Simulation summary

GaSb:Mg (F-43m, [Mg] = 1.1×10²¹ cm⁻³, 6.25% of the Ga sublattice), periodic dopants (q = 0), undoped r2SCAN+rVV10 cell
functional: DFT (r2SCAN)
remark: not checked against measurements
theoretical lattice-strain contribution to the doping-induced band gap change: -0.065 eV